Simulation summary

According to r²SCAN+rVV10, the band of the Si-N stretch of NH2 bonded to Si (mixed with the motion of the slab's own bonds; rock of NH2 bonded to Si; 7 modes per cell) at the reacting site after the step N-MoF5* + N2H4 → N-MoF4(NHNH2)* + HF (earlier: MoF6 binds at N-H and loses F as HF; one surface proton had also moved) on β-Si3N4(0001) with 6.0 NH2 and 6.0 NH per nm² (1.5 nm² cell) (remark: such values missed their lab check in r2SCAN+rVV10; the product may have lower forms) has a harmonic wave number of the lowest-energy mode in the band of 841 1/cm, a harmonic frequency ω of the band's highest-frequency mode of 913 1/cm, a harmonic wavenumber ν̃ probed by a surface-normal electric field of 892 1/cm and a harmonic IR band position for light polarized parallel to the surface of 874 1/cm. At the r²SCAN+rVV10 level, the band of the C-C stretch of CH bonded to two C and Hf (mixed with the bend of CH bonded to two C and Hf; the 2nd highest in wavenumber of 3 such; 6 modes per cell) at the reacting site after the step O-H* + Hf(MeCp)2Me(OMe) → O-Hf(MeCp)2Me* + MeOH on α-cristobalite SiO$_2$(101) with a single-silanol density of 4.9 nm⁻² (1.6 nm² cell) (remark: such values missed their lab check in r2SCAN+rVV10; the product may have lower forms) shows a harmonic wave number of the lowest-energy mode in the band of 1374 1/cm and a harmonic frequency ω of the band's highest-frequency mode of 1451 1/cm. According to r²SCAN+rVV10, the band of the umbrella of CH3 bonded to Si (2 modes per cell) at the reacting site after the step SiMe3* → SiMe2* + Me* (earlier: SiMe3(NMe2) dissociates at its bond to NMe2) on bare Ru(0001) (1.0 nm² cell) (remark: such values missed their lab check in r2SCAN+rVV10; the product may have lower forms) has a harmonic wave number of the lowest-energy mode in the band of 1232 1/cm and a harmonic frequency ω of the band's highest-frequency mode of 1262 1/cm. According to r²SCAN+rVV10, the band of the O-H stretch of hydrogen-bonded OH bonded to two Al (2 modes per cell) at the reacting site after the step O-SiMe3* + TiCl4 → O-TiCl3* + SiMe3Cl (earlier: SiMe3(NMe2) binds at O-H and loses NMe2 as HNMe2) on hydroxylated α-Al$_2$O$_3$(0001) (15.3 bridging OH/nm²) (1.4 nm² cell) (remark: such values missed their lab check in r2SCAN+rVV10; the product may have lower forms) has a harmonic wave number of the lowest-energy mode in the band of 3729 1/cm, a harmonic frequency ω of the band's highest-frequency mode of 3737 1/cm, a harmonic wavenumber ν̃ probed by a surface-normal electric field of 3729 1/cm and a harmonic IR band position for light polarized parallel to the surface of 3735 1/cm. At the r²SCAN+rVV10 level, the band of the antisymmetric W-F stretch of F bonded to Mo and W (2 modes per cell) at the reacting site after the step WF6 → WF5* + F* on bare Mo(110) (1.1 nm² cell) (remark: such values missed their lab check in r2SCAN+rVV10; the product may have lower forms) shows a harmonic wave number of the lowest-energy mode in the band of 502 1/cm and a harmonic frequency ω of the band's highest-frequency mode of 523 1/cm. According to r²SCAN+rVV10, the band of the bend of GeH bonded to three Ge (8 modes per cell) at the reacting site before the step S-H* + HfCl4 → S-HfCl3* + HCl on Ge(100)-(2×1) with coadsorbed SH and H (one pair per dimer, all SH along one edge of the dimer row) (1.3 nm² cell) has a harmonic wave number of the lowest-energy mode in the band of 534 1/cm and a harmonic frequency ω of the band's highest-frequency mode of 555 1/cm. According to r²SCAN+rVV10, the band of the bend of OH bonded to Hf and Si (2 modes per cell) at the reacting site after the step O-H* + HfCl4 → O-HfCl3* + HCl on OH–Si(111) with one OH on every atop site (1.2 nm² cell) (remark: an idealized termination; the product may have lower forms) has a harmonic wave number of the lowest-energy mode in the band of 1035 1/cm, a harmonic frequency ω of the band's highest-frequency mode of 1057 1/cm, a harmonic wavenumber ν̃ probed by a surface-normal electric field of 1057 1/cm and a harmonic IR band position for light polarized parallel to the surface of 1041 1/cm. According to r²SCAN+rVV10, the band of the C-H stretch of CH bonded to two C and Hf (10 modes per cell) at the reacting site after the step O-H* + HfCp2Cl2 → O-Hf(C5H5)2Cl* + HCl on hydroxylated m-HfO$_2$($\bar{1}$11) surface (OH coverage: 2.3 nm⁻² terminal, 2.3 nm⁻² bridging) (1.3 nm² cell) (remark: such values missed their lab check in r2SCAN+rVV10; the product may have lower forms) has a harmonic wave number of the lowest-energy mode in the band of 3180 1/cm and a harmonic frequency ω of the band's highest-frequency mode of 3234 1/cm. According to r²SCAN+rVV10, the band of the antisymmetric deformation of CH3 bonded to Si (6 modes per cell) at the reacting site after the step O-H* + SiMe3(NMe2) → O-SiMe3* + HNMe2 on amorphous InGaZnO4 with 6.9 OH per nm² (1.2 nm² cell) (remark: such values missed their lab check in r2SCAN+rVV10; one small patch, and a learned potential made the glass; the product may have lower forms) has a harmonic wave number of the lowest-energy mode in the band of 1429 1/cm and a harmonic frequency ω of the band's highest-frequency mode of 1462 1/cm. At the r²SCAN+rVV10 level, the band of the bend of CH bonded to two C and Pt (mixed with the rock of CH3 bonded to Pt; the 6th highest in wavenumber of 6 such; 3 modes per cell) at the reacting site after the step Pt(MeCp)Me3 → C9H15Pt* + H* (Pt(MeCp)Me3 dissociates at a C-H bond of the ring's methyl) on Ir(111), with a quarter layer of O in fcc hollows (2×2) (1.0 nm² cell) (remark: such values missed their lab check in r2SCAN+rVV10; the product may have lower forms) shows a harmonic wave number of the lowest-energy mode in the band of 821 1/cm and a harmonic frequency ω of the band's highest-frequency mode of 861 1/cm.